Computed values

| Compound | System | Theory | Remark | Result |
|---|---|---|---|---|
| pristine Mo(110) | N atom (bonded to C and Mo, and to Mo of the surface; one of 2 alike) of intact adsorbed Mo(NtBu)2(NMe2)2, surface coverage 0.65 nm⁻² | r2SCAN ΔSCF on r2SCAN+rVV10 geometries | not checked against measurements; at best metastable, as a reacted form is lower | core-level N 1s binding-energy shift (relative to N bonded to C and Mo in gaseous Mo(NtBu)2(NMe2)2, after adding the adsorbate-free surface's work function) -0.67 eV; initial-state part of the N 1s shift (relative to N bonded to C and Mo in gaseous Mo(NtBu)2(NMe2)2, after adding the adsorbate-free surface's work function) 1.66 eV; final-state (screening) part of the N 1s shift (relative to N bonded to C and Mo in gaseous Mo(NtBu)2(NMe2)2, after adding the adsorbate-free surface's work function) -2.33 eV |
| clean ZnS(110) in the B3 (zinc-blende) structure | etch step *SH + *SH → *S + H2S(g) (H2S forming from SH and a neighbouring SH; once the site has reacted with 2 HCl), surface area of 1.22 nm² per cell | r2SCAN+rVV10 | not checked against measurements; other bonds change too; the initial surface may have a lower form | energy of reaction to the adsorbed products, desorption energy not included 0.53 eV |
| an N dangling bond (backed by two Ga and one Al) with added F near the interface of Al2O3 on Al0.25Ga0.75N(0001) | 1.3 Å into the Al0.25Ga0.75N from interface 2, the N face, (000-1), of Al0.25Ga0.75N against Al2O3 | HSE06 | one site in one model; the site was built around H, so may be tight; a lower structure may be missing; the passivant doesn't stay bonded at the defect; the defect moves or rebonds away from this site; not checked against measurements | energy gained by moving F from an interstitial site 5.1 Å into Al0.25Ga0.75N to the bound site, EF at the gap centre of Al0.25Ga0.75N 1.96 eV; binding energy (positive if bound) relative to interstitial F 5.1 Å into the Al0.25Ga0.75N, Fermi level at the CBM of Al0.25Ga0.75N 1.78 eV |
| Ge atom inserted into amorphous Ru72B28 | seeded in the largest open-volume sites and relaxed, site-averaged | PBEsol on r2SCAN geometries | not checked against measurements; a learned potential made the glass; some hops end in hardly any well | solution energy at the transition state of the lowest-barrier hop (bulk Ge reference) 2.13 eV |
| non-crystalline In-Zn oxide of metal composition In:Zn = 1:3 | O atom (bonded to 2 In and 2 Zn; 2.01 Å from the defect) at an O vacancy holding two H (charge +2; as one H on metal and a hydroxyl; the missing O was bonded to 3 In and 1 Zn; nearest metals Zn at 1.7 Å, In at 2.0 Å, In at 2.6 Å, In at 3.0 Å and In at 3.6 Å) | LAK on r2SCAN geometries | such values missed their lab check; a learned potential made the glass | ¹⁷O QCC (C_Q) -3.34 MHz |
| amorphous In-Ga-Zn-O (In:Ga:Zn = 2:3:1) | O atom (bonded to 2 In, 1 Ga and 1 Zn; 2.45 Å from the defect) at an O vacancy with one H 2.6 Å away (charge -1; as H on metal; the missing O was bonded to 3 In; the metals nearest to the vacant site are In at 1.5 Å, In at 2.0 Å, In at 2.3 Å, Ga at 3.1 Å and Zn at 3.2 Å) | r2SCAN | not checked against measurements; a learned potential made the glass; metals trap two of the electrons, and in HSE06 such forms are almost never as stable as charge +1; without the cell's charged background, about 0.2 eV higher per unit of positive charge; with the core hole its sign may differ | initial-state contribution to the O 1s binding energy shift from the average over O atoms in the defect-free film -0.15 eV; change in the atom's initial-state O 1s binding energy on introducing the defect -0.14 eV |
| bilayer of GaSe-type Ga2SeTe (Se-Ga-Ga-Te from the bottom) on ZrSe2 in AbC AccA stacking | stacking notation starts at the bottom, capitals mark anions, common in-plane lattice imposed on the layers | optB86b-vdW | not checked against measurements; rough, as the gap is nearly or fully closed | E_VBM − E_vac (top side) -4.902 eV; conduction-band minimum (CBM) measured from the upper-surface vacuum level -4.848 eV |
| 2H-WS2 (space group P63/mmc) with Tc replacing 4.17% of the W atoms (7.7×10²⁰ cm⁻³) | bulk van der Waals crystal, ordered neutral dopants, lattice fixed at undoped-host r2SCAN+rVV10 values, mm2 (C2v) site, without spin-orbit coupling | LAK on r2SCAN+rVV10 geometries | not checked against measurements; another form is close in energy, and other methods may prefer it | calculated energy gap between the highest occupied and lowest unoccupied bands of the doped cell on the k-point mesh 0.332 eV |